Simulation summary

1. rutile titanium dioxide (#136), Cl dopant on an O site: r2SCAN with HSE06 band edges + a polaron self-interaction correction (remark: the host's gap is unsure; this method missed its lab check) transition level above valence band (+1/0) 3.29 eV, transition level below conduction band (+1/0) 0.09 eV